Calculated properties

According to r2SCAN+rVV10, a C atom (bonded to N and 3 C; one of 2 alike) of intact adsorbed W(NtBu)2(NMe2)2 on bare NiSi (010) substrate (Pnma axes, b < a, c) (at a coverage of 0.44/nm²) (remark: the thin slab distorts; the surface is metastable, as it has a lower form; partly dissociated, with a bond stretched by over 18%) has a d(C–N) of 1.52 Å, a shortest C–C bond length of 1.53 Å, a maximum C–C bond length of 1.54 Å and a height above the topmost non-hydrogen atom of the adsorbate-free surface of 3.1 Å.
According to HSE06 at r2SCAN's lattice, the C-N pair (C_{O}–N_{O}) in ferroelectric orthorhombic HfO₂ (q = 0, 4-coordinate O site, point group C1) has a C–N bond length at the defect of 1.446 Å.